First-principles data

Q: What does r²SCAN+rVV10 give for Mg4MnTe5 (space group I-4)?
A: The mass density is 3.98 g/cm^3, the signed distance to the hull of all other phases (positive above) is 11 meV per atom and the cohesive energy (E_coh) is 3.25 eV/atom.

Q: What does r2SCAN meta-GGA give for YCu3O4 (space group No. 223)?
A: The mass density is 6.51 g/cm^3, the signed distance to the hull of all other phases (positive above) is 69 meV per atom, the cohesive energy (E_coh) is 5.02 eV/atom and the total density of states (TDOS) at EF is 0.35 per eV per atom.

Task: estimate the r2SCAN meta-GGA result for LiAlTiO4 (space group Imma).
Answer: mass density 3.55 g/cm^3, signed distance to the hull of all other phases (positive above) 40 meV per atom and cohesive energy (E_coh) 6.12 eV/atom

Task: estimate the DFT (PBEsol) result for HfAu (space group No. 129).
Answer: mass density 16.55 g/cm^3, signed distance to the hull of all other phases (positive above) -19 meV per atom and total density of states (TDOS) at EF 0.51 per eV per atom

Q: What does r2SCAN meta-GGA give for AgC3N4H2 (space group No. 33)?
A: The mass density is 2.88 g/cm^3, the signed distance to the hull of all other phases (positive above) is 355 meV per atom and the cohesive energy (E_coh) is 4.70 eV/atom.

Q: What does r2SCAN meta-GGA give for Ir2AgGa (space group P4/mmm)?
A: The mass density is 15.72 g/cm^3, the signed distance to the hull of all other phases (positive above) is 270 meV per atom, the cohesive energy (E_coh) is 4.94 eV/atom and the total density of states (TDOS) at EF is 0.66 per eV per atom.

Task: estimate the r2SCAN meta-GGA result for AcAs (space group No. 225).
Answer: mass density 7.50 g/cm^3, signed distance to the hull of all other phases (positive above) -452 meV per atom and cohesive energy (E_coh) 4.98 eV/atom

Q: What does r2SCAN meta-GGA give for kyawthuite (BiSbO4)?
A: The mass density is 8.31 g/cm^3, the signed distance to the hull of all other phases (positive above) is -73 meV per atom and the cohesive energy (E_coh) is 4.21 eV/atom.

Q: What does r2SCAN meta-GGA give for Sc3Te2S2 (space group No. 12)?
A: The mass density is 4.51 g/cm^3, the signed distance to the hull of all other phases (positive above) is 50 meV per atom and the total density of states (TDOS) at EF is 0.30 per eV per atom.

Q: What does r2SCAN meta-GGA give for Mn7SnN2 (space group No. 123)?
A: The mass density is 6.71 g/cm^3, the signed distance to the hull of all other phases (positive above) is -2 meV per atom, the cohesive energy (E_coh) is 3.87 eV/atom and the total density of states (TDOS) at EF is 0.47 per eV per atom.

Task: estimate the r2SCAN meta-GGA result for Ca2ZnO3 (space group Cmc21).
Answer: mass density 3.65 g/cm^3, signed distance to the hull of all other phases (positive above) 100 meV per atom and cohesive energy (E_coh) 4.95 eV/atom

Task: estimate the r2SCAN meta-GGA result for MgAl2Ge2 (space group No. 164).
Answer: mass density 3.78 g/cm^3, signed distance to the hull of all other phases (positive above) -25 meV per atom, cohesive energy (E_coh) 3.46 eV/atom and total density of states (TDOS) at EF 0.09 per eV per atom

Task: estimate the r2SCAN meta-GGA result for YInS3 (space group No. 19).
Answer: mass density 4.50 g/cm^3, signed distance to the hull of all other phases (positive above) 51 meV per atom and cohesive energy (E_coh) 4.61 eV/atom

Q: What does DFT (PBEsol) give for ScTi2O5 (space group C2/c)?
A: The mass density is 4.19 g/cm^3, the signed distance to the hull of all other phases (positive above) is 27 meV per atom and the total density of states (TDOS) at EF is 0.37 per eV per atom.

Q: What does r2SCAN meta-GGA give for orthorhombic CaTa2O6?
A: The mass density is 7.41 g/cm^3, the signed distance to the hull of all other phases (positive above) is -29 meV per atom and the cohesive energy (E_coh) is 7.18 eV/atom.

Experiment gives YAs (Fm-3m) a density of 5.59 g/cm³ (cubic) and a cohesive energy of 1043 kJ/mol (heats of formation).
Q: What does r2SCAN meta-GGA give for rock-salt YAs (space group Fm-3m)?
A: The mass density is 5.51 g/cm^3, the signed distance to the hull of all other phases (positive above) is -292 meV per atom, the cohesive energy (E_coh) is 5.31 eV/atom and the total density of states (TDOS) at EF is 0.08 per eV per atom.